Calculated properties

TiN [Fm-3m], randomly placed Mo atoms on Ti sites, 2.9 per 100 lattice sites, or 6% of the Ti sites; r2SCAN on PBEsol geometries; density of states at the Fermi level: 0.38 states/(eV atom)
Ta4N3 [I4/mmm], Mo migration by the interstitial mechanism, vacancy-ordered rock-salt structure; RPBE on r2SCAN geometries (remark: not checked against measurements; a lower path may be missing); migration barrier (in all three dimensions): 2.37 eV; solution energy at the highest saddle (against bulk Mo): 10.26 eV
amorphous LaAlO3, reaction Al-O + CH3OH → Al-OCH3 + H-O of one molecule with one Al-O bond, at one 1.75 Å bond picked as typical, with the attacked Al bonded to 4 O, and the leaving O to 2 Al and 2 La at angles of 85°, 121° and 126° to the bond; rev-vdW-DF2 on r2SCAN+rVV10 geometries (remark: the same calculation in r2SCAN+rVV10 missed its lab check on reaction energies; a learned potential made the glass; other bonds change too; the search is unsure in glasses with a metal; the attacked bond doesn't fully break); reaction energy (from the free gas and the empty glass, negative if favourable): 2.24 eV
IrF3 on Ir(100); rev-vdW-DF2 (remark: this method missed its lab check); adsorption energy (negative if bound): -4.53 eV; formation energy (against Ir(s), HF(g) and H2(g)): 1.02 eV